Calculated properties

formula & case & functional & remark & result \\
\hline
non-crystalline Ga2O3 & reaction Ga-O + H2O → Ga-OH + H-O of one molecule with one Ga-O bond, at one 1.79 Å bond picked for a low product, with the attacked Ga bonded to 4 O, and the leaving O to 2 Ga at an angle of 103° to the bond, in the product & r2SCAN+rVV10 & a learned potential made the glass; other bonds change too; the attacked bond doesn't fully break & distance between the attacked Ga and the leaving O 1.99 Å; interatomic distance from the attacked Ga center to the O of the reacting molecule 1.93 Å; separation between the incoming molecule's O and the transferred H 3.57 Å; interatomic distance between the departing O and the migrating H 0.98 Å \\
non-crystalline InGaZnO4 & reaction Ga-O + HF → Ga-F + H-O of one molecule with one Ga-O bond, at one 1.91 Å bond picked for a low transition state, with the attacked Ga bonded to 5 O, and the leaving O to 2 Ga and 1 In at angles of 104° and 105° to the bond, in the product & r2SCAN+rVV10 & a learned potential made the glass; other bonds change too; the molecule falls apart with no barrier & distance between the attacked Ga and the leaving O 2.85 Å; interatomic distance from the attacked Ga center to the F of the reacting molecule 2.28 Å; separation between the incoming molecule's F and the transferred H 1.49 Å; interatomic distance between the departing O and the migrating H 1.00 Å \\